Simulation summary

The C_i defect in Al3BC3 (space group P63cm) was studied in HSE, where its transition level above valence band (+2/+1) equals 0.49 eV, its transition level below conduction band (+2/+1) equals 2.08 eV, its transition level above valence band (+1/-2) equals 1.12 eV and its transition level below conduction band (+1/-2) equals 1.45 eV.

The S_Br defect in cesium niobium bromide CsNb4Br11 (space group Pmma) (site 4j at 0.09 0.5 0.22) was studied in r²SCAN+rVV10 with HSE06 band edges, where its transition level above valence band (+1/0) equals 0.05 eV, its transition level below conduction band (+1/0) equals 1.04 eV, its transition level above valence band (0/-1) equals 0.88 eV and its transition level below conduction band (0/-1) equals 0.21 eV.

Within r²SCAN with HSE06 band edges, the Si_Al defect in silver cadmium aluminum oxide AgCd2AlO4 (space group I-42m) is found to have a transition level above valence band (+1/0) of 1.34 eV and a transition level below conduction band (+1/0) of 0.02 eV.

Within DD-RSH-CAM, the O_i defect in stillwellite-type barium borophosphate is found to have a transition level above valence band (+1/0) of 2.07 eV, a transition level below conduction band (+1/0) of 7.91 eV, a transition level above valence band (0/-2) of 4.91 eV and a transition level below conduction band (0/-2) of 5.07 eV.

The O_P defect in strontium phosphide Sr5P8 (space group C2/m) (site 4i at 0.29 0 0.74) was studied in r²SCAN+rVV10 with HSE06 band edges, where its transition level above valence band (+1/-1) equals 1.20 eV and its transition level below conduction band (+1/-1) equals 0.67 eV.

The Cu_Mg defect in strontium magnesium hydride Sr2MgH6 (space group P-3m1) was studied in HSE (remark: further charges may be stable), where its transition level above valence band (+3/+2) equals 0.60 eV, its transition level below conduction band (+3/+2) equals 3.12 eV, its transition level above valence band (+2/+1) equals 0.82 eV, its transition level below conduction band (+2/+1) equals 2.90 eV, its transition level above valence band (+1/-1) equals 1.98 eV and its transition level below conduction band (+1/-1) equals 1.74 eV.

Within r²SCAN with HSE06 band edges, the V_Ru defect in ruthenium germanide Ru2Ge3 (space group P-4c2) (site 2a at 0 0 0.25) (remark: further charges may be stable) is found to have a transition level above valence band (+2/-2) of 0.41 eV and a transition level below conduction band (+2/-2) of 0.37 eV.

The Zr_Y defect in Y(CN2)F (space group P21/m) was studied in r²SCAN with HSE06 band edges, where its transition level above valence band (+1/0) equals 3.25 eV, its transition level below conduction band (+1/0) equals 1.30 eV, its transition level above valence band (0/-1) equals 4.41 eV and its transition level below conduction band (0/-1) equals 0.15 eV.

Interstitial O in cubic Y2O3 (space group Ia-3) was studied in PBE0, where its transition level above valence band (+2/+1) equals 0.88 eV, its transition level above valence band (+1/0) equals 1.18 eV and its transition level above valence band (0/-2) equals 2.44 eV.

The Li_Sn defect in herzenbergite (tin monosulfide) was studied in r²SCAN+rVV10 with HSE06 band edges, where its transition level above valence band (0/-1) equals 0.01 eV and its transition level below conduction band (0/-1) equals 1.17 eV.

The Zr_Mg defect in magnesium zirconium nitride MgZrN2 (space group I41/amd) was studied in r²SCAN with HSE06 band edges (remark: further charges may be stable; Its formation energy is below zero at every Fermi level, so either the crystal takes up this defect in bulk, or a competing phase that would limit it isn't listed), where its transition level above valence band (+2/+1) equals 1.59 eV, its transition level below conduction band (+2/+1) equals 0.01 eV, its transition level above valence band (+1/0) equals 1.59 eV and its transition level below conduction band (+1/0) equals 0.00 eV.

The Cl_O defect in Te4O9 (space group R-3) (site 18f at 0.03 0.18 0.9) was studied in r²SCAN+rVV10 with HSE06 band edges, where its transition level above valence band (+1/-1) equals 2.56 eV and its transition level below conduction band (+1/-1) equals 1.01 eV.

Within HSE, C on Si's site next to interstitial Cu in diamond cubic Si (space group Fd-3m) (remark: the host may rearrange around C_Si–Cu_i(-1)) is found to have a transition level above valence band (+1/-1) of 0.94 eV and a transition level below conduction band (+1/-1) of 0.21 eV.

Within HSE, interstitial C next to interstitial C in C (space group Fd-3m) is found to have a transition level above valence band (+1/0) of 0.32 eV, a transition level below conduction band (+1/0) of 4.98 eV, a transition level above valence band (0/-1) of 4.78 eV and a transition level below conduction band (0/-1) of 0.52 eV.

The C_P defect in CdIn4P4Se (space group R3m) (site 3a at 0 0 0.25) was studied in HSE, where its transition level above valence band (0/-1) equals 0.06 eV and its transition level below conduction band (0/-1) equals 1.19 eV.

O vacancy in YVO4 (space group I41/amd) was studied in r²SCAN with HSE06 band edges (remark: further charges may be stable), where its transition level above valence band (+2/+1) equals 2.87 eV, its transition level below conduction band (+2/+1) equals 1.62 eV, its transition level above valence band (+1/0) equals 3.58 eV and its transition level below conduction band (+1/0) equals 0.92 eV.